DFT results

Compound & Space group & System & Theory & Remark & Work function φ [eV] \\
\hline
Ag3ZnIn3 & P63/mmc & (0001) surface, 4.5 Å film & HISS & - & 3.89 \\
Pt-Pd-Ag compound PtPd₆Ag₂ & C2/m, no. 12 & (1 0 0) slab, film 8.3 angstroms in thickness & TM & - & 4.74 \\
lanthanum copper oxide La₄Cu₂O & I4/mmm, no. 139 & (1 0 0) slab, film 7.4 angstroms in thickness & r2SCAN meta-GGA & - & 2.63 \\
SrPd5Bi2 & Immm & (001) surface, 17.2 Å film & HSE06 hybrid DFT & - & 4.39 \\
Pt-Ni compound PtNi₂ & C2/m, no. 12 & (0 1 0) slab, film 7.3 angstroms in thickness & DFT (PBEsol) & - & 5.29 \\
La-Pt-Zn compound La₂Pt₆Zn & P3̄m1, no. 164 & (0001) slab, film 18.2 angstroms in thickness & DFT (PBEsol) & - & 4.97 \\
TiCu3 & Pmmn & (100) surface, 6.4 Å film & r2SCAN+D3(BJ) & - & 4.61 \\
Sb2S2Te & R3m & sheet, 3 layers & r2SCAN meta-GGA & doubtful & 4.00 \\